{"formula": "polar orthorhombic (Pca21) HfO2 with Sc on 6.25% of the cation sites and H on 3.12% of the anion sites", "case": "stress-free, one quasi-random Hf30Sc2O62H2 cell", "xc": "r²SCAN+rVV10", "effective coordination number of H": 3.0, "mean bond length of H [Å]": 2.175}